{"formula": "tetragonal MnPd₅As", "sg": "P4/mmm, tetragonal", "case": "silicon-for-arsenic substitution, 1 in 4", "xc": "PBEsol+DMFT", "long-time d-shell moment in the paramagnet (maximum over sites) [μ_B]": 4.227, "largest instantaneous d-shell magnetic moment [μ_B]": 4.293}
{"formula": "Heusler TaCo₂Al", "case": "copper-for-aluminum substitution, 1 in 8", "xc": "PBEsol+DMFT", "long-time d-shell moment in the paramagnet (maximum over sites) [μ_B]": 0.493, "largest instantaneous d-shell magnetic moment [μ_B]": 1.457}
{"formula": "monoclinic V₅S₈", "sg": "C2/m, monoclinic", "xc": "PBEsol+DMFT", "long-time d-shell moment in the paramagnet (maximum over sites) [μ_B]": 2.122, "largest instantaneous d-shell magnetic moment [μ_B]": 2.499}
{"formula": "Ta2W3CrN6", "sg": "C2/m", "xc": "PBEsol+DMFT", "long-time d-shell moment in the paramagnet (maximum over sites) [μ_B]": 0.521, "largest instantaneous d-shell magnetic moment [μ_B]": 1.833, "m*/m_band": 1.230}
{"formula": "rhombohedral SrNiH₆", "sg": "R3̄m, rhombohedral", "case": "(112̄0) surface, 4.7 Å film", "xc": "PBEsol+DMFT", "long-time d-shell moment in the paramagnet (maximum over sites) [μ_B]": 0.034, "largest instantaneous d-shell magnetic moment [μ_B]": 0.988}
{"formula": "hexagonal Y₂Fe₃Si", "sg": "P6₃/mmc, hexagonal", "case": "(101̄0) surface, 8.8 Å film", "xc": "PBEsol+DMFT", "long-time d-shell moment in the paramagnet (maximum over sites) [μ_B]": 2.004, "largest instantaneous d-shell magnetic moment [μ_B]": 2.380}
{"formula": "tetragonal Ca₂MnPd₃As₄", "sg": "P4̄m2, tetragonal", "case": "zirconium-for-calcium substitution, 1 in 8", "xc": "PBEsol+DMFT", "long-time d-shell moment in the paramagnet (maximum over sites) [μ_B]": 3.683, "largest instantaneous d-shell magnetic moment [μ_B]": 3.807}
{"formula": "Sr6RhSb2", "sg": "P-62m", "case": "(10-10) surface, 7.5 Å film", "xc": "PBEsol+DMFT", "long-time d-shell moment in the paramagnet (maximum over sites) [μ_B]": 0.002, "largest instantaneous d-shell magnetic moment [μ_B]": 0.885, "m*/m_band": 1.007}
{"formula": "monoclinic Hf₂ZrVS₈", "sg": "P2/m, monoclinic", "case": "chlorine-for-sulfur substitution (next to 2 Hf and 1 V), 1 in 16", "xc": "PBEsol+DMFT", "long-time d-shell moment in the paramagnet (maximum over sites) [μ_B]": 1.813, "largest instantaneous d-shell magnetic moment [μ_B]": 2.271}
{"formula": "monoclinic V₂Se₃", "sg": "Cm, monoclinic", "xc": "PBEsol+DMFT", "long-time d-shell moment in the paramagnet (maximum over sites) [μ_B]": 1.605, "largest instantaneous d-shell magnetic moment [μ_B]": 2.384}
{"formula": "tetragonal CuMn₅S₈", "sg": "I4̄m2, tetragonal", "case": "aluminum-for-manganese substitution (4-fold site), 1 in 10", "xc": "PBEsol+DMFT", "long-time d-shell moment in the paramagnet (maximum over sites) [μ_B]": 3.886, "largest instantaneous d-shell magnetic moment [μ_B]": 4.012}
{"formula": "monoclinic Ti₅O₂", "sg": "C2/c, monoclinic", "case": "(001) surface, 5.4 Å film", "xc": "PBEsol+DMFT", "long-time d-shell moment in the paramagnet (maximum over sites) [μ_B]": 0.279, "largest instantaneous d-shell magnetic moment [μ_B]": 1.669, "m*/m_band": 1.264}
{"formula": "tetragonal Nb₂VPd₉", "sg": "P4/mmm, tetragonal", "case": "neutral palladium vacancy (site 1 of 4), 24-atom cell", "xc": "PBEsol+DMFT", "long-time d-shell moment in the paramagnet (maximum over sites) [μ_B]": 3.019, "largest instantaneous d-shell magnetic moment [μ_B]": 3.208}
{"formula": "tetragonal CuO", "sg": "P4/nmm, tetragonal", "xc": "PBEsol+DMFT", "long-time d-shell moment in the paramagnet (maximum over sites) [μ_B]": 0.831, "largest instantaneous d-shell magnetic moment [μ_B]": 0.932}
{"formula": "Nb6MoSn", "sg": "Pm-3", "xc": "PBEsol+DMFT", "long-time d-shell moment in the paramagnet (maximum over sites) [μ_B]": 0.112, "largest instantaneous d-shell magnetic moment [μ_B]": 1.790}
{"formula": "cubic HfIrCoZn", "sg": "F4̄3m, cubic", "xc": "PBEsol+DMFT", "long-time d-shell moment in the paramagnet (maximum over sites) [μ_B]": 0.144, "largest instantaneous d-shell magnetic moment [μ_B]": 1.416, "m*/m_band": 1.284}
{"formula": "tetragonal SmMnSi", "sg": "P4/nmm, tetragonal", "case": "(100) surface, 7.8 Å film", "xc": "PBEsol+DMFT", "long-time d-shell moment in the paramagnet (maximum over sites) [μ_B]": 2.247, "largest instantaneous d-shell magnetic moment [μ_B]": 2.775}
{"formula": "rhombohedral Y₃ScO₆", "sg": "R3̄, rhombohedral", "case": "vanadium-for-yttrium substitution, 1 in 12", "xc": "PBEsol+DMFT", "long-time d-shell moment in the paramagnet (maximum over sites) [μ_B]": 1.965, "largest instantaneous d-shell magnetic moment [μ_B]": 2.143}
{"formula": "Y2FeC2", "sg": "C2/m", "case": "neutral C vacancy (next to 2 Fe), 30-atom cell", "xc": "PBEsol+DMFT", "long-time d-shell moment in the paramagnet (maximum over sites) [μ_B]": 1.482, "largest instantaneous d-shell magnetic moment [μ_B]": 2.215}
{"formula": "W2MoReS8", "sg": "Imm2", "case": "Sb substituting for W, 1 in 4", "xc": "PBEsol+DMFT", "long-time d-shell moment in the paramagnet (maximum over sites) [μ_B]": 0.150, "largest instantaneous d-shell magnetic moment [μ_B]": 1.736}
{"formula": "rhombohedral Ta₂VFe₃", "sg": "R3̄m, rhombohedral", "case": "neutral vanadium on the iron site, 24-atom cell", "xc": "PBEsol+DMFT", "long-time d-shell moment in the paramagnet (maximum over sites) [μ_B]": 0.633, "largest instantaneous d-shell magnetic moment [μ_B]": 1.901}
{"formula": "cubic CuGa₄AlO₈", "sg": "F4̄3m, cubic", "case": "neutral hydrogen interstitial defect, 28-atom cell", "xc": "PBEsol+DMFT", "long-time d-shell moment in the paramagnet (maximum over sites) [μ_B]": 0.000, "largest instantaneous d-shell magnetic moment [μ_B]": 0.189}
{"formula": "YFe2GeP", "sg": "I4mm", "xc": "PBEsol+DMFT", "long-time d-shell moment in the paramagnet (maximum over sites) [μ_B]": 0.242, "largest instantaneous d-shell magnetic moment [μ_B]": 1.697, "m*/m_band": 1.333}
{"formula": "VTeSe4", "sg": "P-1", "xc": "PBEsol+DMFT", "long-time d-shell moment in the paramagnet (maximum over sites) [μ_B]": 0.222, "largest instantaneous d-shell magnetic moment [μ_B]": 1.824, "m*/m_band": 1.115}
{"formula": "YCuMnTe3", "sg": "Cmcm", "xc": "PBEsol+DMFT", "long-time d-shell moment in the paramagnet (maximum over sites) [μ_B]": 4.179, "largest instantaneous d-shell magnetic moment [μ_B]": 4.238}
{"formula": "Sc3CoIn2", "sg": "P4/mmm", "case": "(110) surface, 9.0 Å film", "xc": "PBEsol+DMFT", "long-time d-shell moment in the paramagnet (maximum over sites) [μ_B]": 0.487, "largest instantaneous d-shell magnetic moment [μ_B]": 1.501, "m*/m_band": 1.173}
{"formula": "La2Ni2FeRuAl4", "sg": "P-4m2", "xc": "PBEsol+DMFT", "long-time d-shell moment in the paramagnet (maximum over sites) [μ_B]": 1.485, "largest instantaneous d-shell magnetic moment [μ_B]": 2.149, "m*/m_band": 1.889}
{"formula": "cubic MnRuCoSn", "sg": "F4̄3m, cubic", "xc": "PBEsol+DMFT", "long-time d-shell moment in the paramagnet (maximum over sites) [μ_B]": 3.565, "largest instantaneous d-shell magnetic moment [μ_B]": 3.725}
{"formula": "CV2", "sg": "P-3m1", "case": "In substituting for V, 1 in 18", "xc": "PBEsol+DMFT", "long-time d-shell moment in the paramagnet (maximum over sites) [μ_B]": 0.153, "largest instantaneous d-shell magnetic moment [μ_B]": 1.787}
{"formula": "cubic Mn₇Fe", "sg": "Fm3̄m, cubic", "case": "cobalt-for-manganese substitution (next to 12 Mn), 1 in 28", "xc": "PBEsol+DMFT", "long-time d-shell moment in the paramagnet (maximum over sites) [μ_B]": 0.585, "largest instantaneous d-shell magnetic moment [μ_B]": 2.104}
{"formula": "T′-La₄Ni₃O₈", "case": "selenium-for-nickel substitution (site 2 of 2), 1 in 6", "xc": "PBEsol+DMFT", "long-time d-shell moment in the paramagnet (maximum over sites) [μ_B]": 0.652, "largest instantaneous d-shell magnetic moment [μ_B]": 1.056}
{"formula": "triclinic HfZrMoO₆", "sg": "P1, triclinic", "xc": "PBEsol+DMFT", "long-time d-shell moment in the paramagnet (maximum over sites) [μ_B]": 1.737, "largest instantaneous d-shell magnetic moment [μ_B]": 2.162}